With DFT (r2SCAN), we obtain for N on O's site in amorphous In-Zn oxide (In:Zn = 5:1) (at an O site originally bonded to In at 2.08 Å, In at 2.13 Å, In at 2.17 Å, In at 2.27 Å) (remark: a learned potential made the glass; not checked against measurements, and a related check on crystals missed; a single hole may be bound too weakly; one site in one model) an effective correlation energy U of -0.01 eV.